{"compound": "an O vacancy with added H near the interface of orthorhombic Hf0.5Zr0.5O2(100) on amorphous SiO2", "system": "5.7 Å into the amorphous SiO2 from interface 1", "method": "HISS", "remark": "one site in one model; the passivant doesn't stay bonded at the defect; includes a wider rearrangement of the stack; the same calculation in HSE06 missed its lab check", "(+3/+1) charge transition level above the VBM of orthorhombic Hf₀.₅Zr₀.₅O₂ [eV]": 2.82}